Simulation summary

formula	case	theory	remark	result
HfO2/SiO2 on strained Si0.75Ge0.25(001) with the in-plane lattice constant of Si	Si atom (bonded to 3 Si at 2.35 to 2.41 Å; 2.2 Å from the defect's centre; 7.3 Å into the Si0.75Ge0.25 from the Si0.75Ge0.25/SiO2 interface at the channel's lower face) at a Si vacancy (charge -1; spin moment 1 μB; 7.3 Å into the Si0.75Ge0.25 from the Si0.75Ge0.25/SiO2 interface at the channel's upper face) in a stack	PBEsol ΔSCF on HSE06 geometries	atoms' shifts narrowly missed their lab check; one small model of the interface; the alloy is an ordered stand-in; the frozen core made Si's shifts 12% too large in test molecules	contribution of initial-state effects to the silicon 2p XPS shift compared with the same atom without the defect -0.26 eV
sinoite (Si2N2O)	N_O–N_O pair, charge +2, atom: Si with 4 N at 1.68 to 1.95 Å, 1.9 Å from the defect	r2SCAN ΔSCF	such values missed their lab check; the frozen core may make Si's shifts 10 to 20% too large	initial-state component of the silicon 2p XPS chemical shift, referenced to the defect-free host 1.76 eV
Si4O5N2 layer on the (001) surface of silicon	Si atom (bonded to 1 F at 1.58 Å, 2 O at 1.64 to 1.65 Å and 1 N at 1.75 Å; bonded to the added F; 2.4 Å into the amorphous Si4O5N2 from the interface) at an O vacancy with added F (charge 0; spin moment 1 μB; 2.1 Å into the amorphous Si4O5N2 from the interface) in a stack	PBEsol ΔSCF on HSE06 geometries	atoms' shifts narrowly missed their lab check; one small model of the interface; the frozen core made Si's shifts 12% too large in test molecules	contribution of initial-state effects to the silicon 2p XPS shift compared with the same atom without the defect 0.16 eV; final-state term of ΔE_B(Si 2p) relative to the same atom in the defect-free model 0.16 eV